polar orthorhombic (Pca21) ZrO2 with Sr on 3.12% of the cation sites and compensating vacancies on 1.56% of the O sites, clamped to the polar phase's (001) plane at +1% biaxial strain, in its own lowest orientation, one quasi-random Zr31SrO63 cell by r2SCAN+rVV10 => average QTAIM atomic charge of Sr 1.59 e, average QTAIM atomic charge of Zr 2.69 e, average QTAIM atomic charge of O -1.35 e